Computed values

La2Pt4AsP3 in P-4m2 / r²SCAN / permittivity at 633 nm (ε1): 3.4 / permittivity at 633 nm (ε2): 14
C16H13Cl in P-1 / r2SCAN+rVV10 shifted to the HSE06 gap / refractive index at 589 nm (at 35° from a): 1.70 / refractive index at 589 nm (at 19° from c): 1.97 / refractive index at 589 nm (at 45° from b): 2.00
Hf5TiC5 in C2/m / r²SCAN / mean Bader charge (Hf): 1.75 e / mean Bader charge (Ti): 1.79 e / mean Bader charge (C): -2.10 e
Ir5Rh2La2 in R-3m / r²SCAN / mean Bader charge (La): 1.59 e / mean Bader charge (Rh): -0.19 e / mean Bader charge (Ir): -0.56 e